Simulation summary

Q: What does LDA give for HfSSe (P3m1) (+4.5% uniaxial strain along [0001]) (remark: without LO-TO splitting)?
A: The highest Γ-point phonon frequency is 305 1/cm.